formula & system & theory & remark & result \\
\hline
the gas-phase protolysis SiH2Cl2 + HCOOH → SiH2ClOCHO + HCl & - & PBE0-D3(BJ)//ωB97X-D3(BJ) & - & Δ$_r$H(298 K) 11.6 kJ/mol \\
gas-phase reaction Al(C2H5)2Br → Al(C2H5)2 + Br & - & ωB97M(2)//PBE0-D3(BJ) & not checked against measurements & Δ$_r$H(298 K) 448.1 kJ/mol \\
bimolecular gas-phase abstraction step CH$_3$ + TaF$_5$ → CH$_3$F + TaF$_4$ & - & r²SCAN-D4//ωB97X-D3(BJ) & the same calculation in ωB97M-V missed its lab check on transition metals' reaction enthalpies; strong spin-orbit coupling is left out & Δ$_r$H(298 K) 140.1 kJ/mol \\
the gas-phase reaction SiMe2(OMe)2 → SiHMe2(OMe) + HCHO & - & CCSD(T)//PBE0-D3(BJ) & not checked against measurements & ΔH$_{rxn}$ at 298 K 203.1 kJ/mol \\
gas-phase reaction BH2(NHtBu) → BH2(NH2) + Me2C=CH2 & - & CCSD(T)//PBE0-D3(BJ) & not checked against measurements & ΔH$_{rxn}$ at 298 K 67.8 kJ/mol \\
gas-phase reaction Ir(MeCp)(cod) → Ir(cod) + MeCp & cod: 1,5-cyclooctadiene & RPBE//PBE0-D3(BJ) & not checked against measurements & Δ$_r$H(298 K) 360.2 kJ/mol \\
vapor-phase oxidative addition (OA) step Ni(CO)$_3$ + NH$_3$ → NiH(NH$_2$)(CO)$_3$ & - & r²SCAN-D4//ωB97X-D3(BJ) & the same calculation in ωB97M-V missed its lab check on transition metals' reaction enthalpies; a species has a lower, rearranged form & Δ$_r$H(298 K) 131.8 kJ/mol \\
the gas-phase reaction Si(CH3)3(N(CH3)2) + cyclo[CH2SiH2CH2SiH2] → Si(CH3)3(CH2SiH2CH2SiH2N(CH3)2) & second reactant: a molecular model of a carbosilane ring of two Si; surface modeled: a low-k organosilicate & ωB97M-V//ωB97X-D3(BJ) & not checked against measurements & Δ$_r$H(298 K) -93.9 kJ/mol; Gibbs free energy of reaction at 100 °C and 1 bar -30.8 kJ/mol; Gibbs free energy of reaction at 200 °C and 1 bar -13.0 kJ/mol; Gibbs free energy of reaction at 300 °C and 1 bar 4.9 kJ/mol; Gibbs free energy of reaction at 400 °C and 1 bar 22.8 kJ/mol \\
gas-phase reaction Al(C2H5)2I → Al(C2H5)2 + I & - & r²SCAN+rVV10//PBE0-D3(BJ) & not checked against measurements & Δ$_r$H(298 K) 356.3 kJ/mol \\
addition reaction MoOCl$_4$ + BCl$_3$ → Mo(BCl$_2$O)Cl$_5$ in the gas phase & - & r²SCAN-D4//ωB97X-D3(BJ) & not checked against measurements & Δ$_r$H(298 K) 5.8 kJ/mol \\
GaF$_3$ + HCOOH → Ga(HCOO)F$_2$ + HF (gas-phase protonolysis) & - & PW6B95-D3(BJ)//ωB97X-D3(BJ) & - & Δ$_r$H(298 K) -48.7 kJ/mol \\
gas-phase reaction Rh(hfac)(CO)2 → Rh(CO)2 + hfac & hfac: hexafluoroacetylacetonate & CCSD(T)//PBE0-D3(BJ) & not checked against measurements & Δ$_r$H(298 K) 444.7 kJ/mol \\
gas-phase protolysis Si(CH3)3(N(CH3)2) + N2H4 → Si(CH3)3(NHNH2) + HN(CH3)2 & - & PBE0-D3(BJ)//ωB97X-D3(BJ) & - & Δ$_r$H(298 K) -2.2 kJ/mol \\
gas-phase reaction Cd(OiPr)2 → CdH(OiPr) + Me2CO & - & ωB97M-V//PBE0-D3(BJ) & not checked against measurements & ΔH$_{rxn}$ at 298 K 36.5 kJ/mol; Gibbs free energy of reaction at 298 K and 1 bar -17 kJ/mol; Gibbs free energy of reaction at 500 K and 1 bar -56 kJ/mol; Gibbs free energy of reaction at 700 K and 1 bar -95 kJ/mol \\
vapor-phase oxidative addition (OA) step Ru(CH$_2$CHCHCH$_2$)(CO)$_2$ + SiH$_2$Cl$_2$ → RuH(CH$_2$CHCHCH$_2$)(SiHCl$_2$)(CO)$_2$ & - & PBE0-D3(BJ)//ωB97X-D3(BJ) & the same calculation in ωB97M-V missed its lab check on transition metals' reaction enthalpies; a species has a lower, rearranged form; the path may end in a higher isomer of the product & Δ$_r$H(298 K) -122.4 kJ/mol \\
the gas-phase insertion InCl3 + SiH2 → In(SiH2Cl)Cl2 & - & r²SCAN-D4//ωB97X-D3(BJ) & - & Δ$_r$H(298 K) -275.7 kJ/mol \\
gas-phase reaction AlH2(CH3O) → AlH3 + HCHO & - & RPBE//PBE0-D3(BJ) & the same calculation in ωB97M-V missed its lab check & Δ$_r$H(298 K) 192.2 kJ/mol \\
gas-phase ligand exchange via proton transfer RhCl(CO)$_2$ + HN(CH$_3$)$_2$ → Rh(N(CH$_3$)$_2$)(CO)$_2$ + HCl & - & ωB97M-V//ωB97X-D3(BJ) & this method missed its lab check on transition metals' reaction enthalpies & Δ$_r$H(298 K) 73.8 kJ/mol; Gibbs free energy of reaction at 100 °C and 1 bar 85.0 kJ/mol; Gibbs free energy of reaction at 200 °C and 1 bar 88.3 kJ/mol; Gibbs free energy of reaction at 300 °C and 1 bar 91.4 kJ/mol; Gibbs free energy of reaction at 400 °C and 1 bar 94.4 kJ/mol \\
gas-phase reaction Lu(OEt)3 → LuH(OEt)2 + MeCHO & - & ωB97M(2)//PBE0-D3(BJ) & not checked against measurements & ΔH$_{rxn}$ at 298 K 228.1 kJ/mol \\
gas-phase reaction W(OMe)6 + H2O → W(OH)(OMe)5 + MeOH & - & PBE0-D3(BJ) & not checked against measurements & ΔH$_{rxn}$ at 298 K 12.7 kJ/mol; reaction entropy at a temperature of 298 K and a pressure of 1 bar 27 J/(mol K) \\
gas-phase reaction GaH2(OH) → GaH + H2O & - & ωB97M(2)//PBE0-D3(BJ) & not checked against measurements & ΔH$_{rxn}$ at 298 K 130.7 kJ/mol \\
vapor-phase oxidative addition (OA) step Ru(CO)$_3$ + CH$_3$OH → RuH(CH$_3$O)(CO)$_3$ & - & r²SCAN-D4//ωB97X-D3(BJ) & the same calculation in ωB97M-V missed its lab check on transition metals' reaction enthalpies & Δ$_r$H(298 K) -134.6 kJ/mol \\
gas-phase reaction SeH(tBu) → SeH2 + Me2C=CH2 & - & CCSD(T)//PBE0-D3(BJ) & not checked against measurements & ΔH$_{rxn}$ at 298 K 78.6 kJ/mol \\
gas-phase reaction Sn(NMe2)4 + HF → SnF(NMe2)3 + HNMe2 & - & ωB97M-V//PBE0-D3(BJ) & not checked against measurements & ΔH$_{rxn}$ at 298 K -65.3 kJ/mol; Gibbs free energy of reaction at 298 K and 1 bar -80 kJ/mol; Gibbs free energy of reaction at 500 K and 1 bar -91 kJ/mol; Gibbs free energy of reaction at 700 K and 1 bar -101 kJ/mol \\